DFT results

r2SCAN+rVV10 gives KSmZrO4 [Pc] a V/N of 18.2 Å³ per atom.
r²SCAN gives Mn9Be5Si13 [I4mm] (remark: the magnetic order is undecided) a total magnetic moment per atom of 0.03 μB per atom.
DD-RSH-CAM with spin-orbit coupling gives CaSn2I6 [R-3m] a computed band gap E_g of 2.82 eV.
r²SCAN predicts that CuAuI2 [P3121] has a computed band gap E_g of 2.11 eV.